Within r2SCAN on r2SCAN+rVV10 geometries, the adsorbed product of the step O-H* + SiMe3(NMe2) → O-SiMe3* + HNMe2 on hydroxylated α-Al$_{2}$O$_{3}$(1-102) substrate with 4.1 × 10¹⁴ terminal and 4.1 × 10¹⁴ bridging OH groups per cm² (adsorbed at a surface density of 0.82 × 10¹⁴ per cm²) (remark: the product may have lower forms) is found to have a vacuum level with the adsorbate relative to that of the adsorbate-free surface of 0.07 eV.
Within r2SCAN on r2SCAN+rVV10 geometries, intact adsorbed ZrCl4 on (0001)-oriented β-Si$_{3}$N$_{4}$ with surface concentrations of 6.0 × 10¹⁴ NH$_{2}$/cm² and 6.0 × 10¹⁴ NH/cm² (adsorbed at a surface density of 0.67 × 10¹⁴ per cm²) is found to have a vacuum level with the adsorbate relative to that of the adsorbate-free surface of 1.30 eV.
Intact adsorbed Y(MeCp)3 on α-cristobalite SiO2(101) with 4.9 single silanols per nm² (coverage 0.61 per nm²) was studied in r2SCAN on r2SCAN+rVV10 geometries, where its vacuum level with the adsorbate relative to that of the adsorbate-free surface equals -0.22 eV.
Intact adsorbed N2H4 on bare monoclinic HfO2(-111) (coverage 0.76 per nm²) was studied in r2SCAN on r2SCAN+rVV10 geometries, where its vacuum level with the adsorbate relative to that of the adsorbate-free surface equals -0.97 eV.
Within r2SCAN on r2SCAN+rVV10 geometries, intact adsorbed Si2H6 on bare a-InGaZnO$_{4}$ (adsorbed at a surface density of 0.86 × 10¹⁴ per cm²) (remark: one small patch, and a learned potential made the glass; at best metastable, as a reacted form is lower) is found to have a vacuum level with the adsorbate relative to that of the adsorbate-free surface of -0.29 eV.
Reacted H2O2 (split into H2O (with no bond to the surface) and O (on Si)) on Si(100)-(2×1), with one Cl on each dimer atom (coverage 0.85 per nm²) was studied in r2SCAN on r2SCAN+rVV10 geometries (remark: other products may be lower), where its vacuum level with the adsorbate relative to that of the adsorbate-free surface equals -0.29 eV.